Simulation summary

[r²SCAN] AgP2BiSe6, sheet (remark: doubtful): ionization energy = 5.99 eV
[DFT-LDA] Ge3C (space group P-4m2): lowest optical phonon at the zone centre (negative if imaginary) = 96.55 cm⁻¹
[GGA-PBEsol] hexagonal ordered W0.8Mo0.2N (space group P-6m2), biaxially strained by -1.6% in the (0001) plane: lattice constant a = 2.801 Å, lattice constant c = 14.53 Å, density = 15.16 g/cm³, mean distance to the nearest neighbour = 2.163 Å, shortest distance from W to its first shell of neighbours = 2.138 Å, longest distance from W to its first shell of neighbours = 2.180 Å
[HSE06@PBE] Be4I5Br3 (space group P1): calculated band gap = 5.32 eV